formula  space group  case  functional  remark  result
Nd2VCrO6  P4/mmm  -  SevenNet-l3i5 (machine-learned potential)  without LO-TO splitting  top zone-centre optical mode 651 cm-1
Cu2CdSnO4  No. 149  +3% biaxial strain parallel to (10-10)  PBEsol  -  cell parameter along the c axis 11.94 Å; mass density 6.161 g/cm^3; mean nearest-neighbour (NN) spacing 1.935 Å; shortest center-to-vertex distance in the O coordination polyhedron 1.816 Å; longest O–neighbour distance in the first coordination sphere 1.897 Å; lattice strain perpendicular to the (10-10) planes -3.009 %
PbSiGe2  No. 160  -  SevenNet-0 (machine-learned potential)  doubtful: it relaxed to a cell whose proportions differ from the given one's by over 8%  E_f 0.20 eV/atom
GaAl3As4  Amm2  +2.4% biaxial strain in the (100) plane  PBE  -  volume 24.6 Å³/atom